Calculated properties

[PBE] GaScP2O8 (P-4), +2% (001) biaxial strain, out-of-plane dimension fixed (remark: doubtful: it includes the strain energy of another functional's geometry): energy relative to the unstrained cell = -1.578 meV/atom
[SevenNet-l3i5 (machine-learned potential)] CoRuSi2 (P4/mmm), biaxial ε_∥ = +3%, (001) plane: energy relative to the unstrained cell = 9.927 meV/atom, mean in-plane stress, positive in tension = 5.438 GPa